Calculated properties

Formula	Space group	Case	Theory	Mean outward shift of the defect site's first shell of neighbours [Å]	Largest shift of a host atom [Å]
MoSi2Ti	No. 31	neutral silicon vacancy (V_{Si}) (next to 3 Mo, 2 Si and 4 Ti), 32-atom supercell	DFT-PBE	-0.019	0.206
TiAl	P-6m2	neutral Al vacancy, 36-atom cell	DFT-r2SCAN	0.023	0.032
Al2Ga4InSb7	No. 8	neutral gallium-on-aluminum antisite defect (Ga_{Al}) (site 1 of 2), 42-atom supercell	DFT-PBEsol	-0.016	0.016
Al2O5Si	No. 58	neutral oxygen vacancy (V_{O}) (site 1 of 4), 32-atom supercell	DFT-PBE	-0.137	0.275
Al3Ga4Sb7	No. 8	neutral antimony-on-gallium antisite defect (Sb_{Ga}) (site 4 of 4), 42-atom supercell	DFT-PBEsol	0.263	0.291
AlLaLi2	No. 225	neutral lanthanum vacancy (V_{La}), 32-atom supercell	DFT-PBE	-0.542	0.542
Al2Cu3Ru3	No. 166	neutral copper vacancy (V_{Cu}) (next to 2 Cu and 6 Ru), 32-atom supercell	DFT (LDA)	-0.075	0.225
rock-salt HfN	No. 225	neutral nitrogen vacancy (V_{N}), 32-atom supercell	DFT-PBEsol	-0.002	0.023
C2HfZr	No. 123	neutral hafnium vacancy (V_{Hf}), 32-atom supercell	DFT-PBEsol	0.106	0.111
TiMoS2Se2	P3m1	neutral Mo-on-Ti antisite, 24-atom cell	r2SCAN+rVV10	-0.013	0.036
O4TaTi	No. 65	neutral titanium vacancy (V_{Ti}), 24-atom supercell	DFT-PBEsol	0.165	0.221
As3Ga4P	No. 160	neutral phosphorus vacancy (V_{P}), 32-atom supercell under -0.5% (0001) biaxial strain ({111} of the parent cubic lattice)	DFT-PBE	-0.088	0.462
w-BN	-	neutral boron vacancy (V_{B}), 48-atom simulation cell, +2.4% equibiaxial strain parallel to (0001)	DFT-PBE	0.175	0.191
stishovite (O2Si)	No. 136	neutral oxygen vacancy (V_{O}), 24-atom supercell	DFT-PBEsol	-0.048	0.079
Cu3Zn	P-6m2	neutral Cu vacancy (next to 9 Cu and 3 Zn), 36-atom cell	DFT-PBE	-0.023	0.033
MoSi8W3	No. 47	neutral tungsten vacancy (V_{W}) (site 1 of 2), 24-atom supercell	DFT-PBE	-0.060	0.077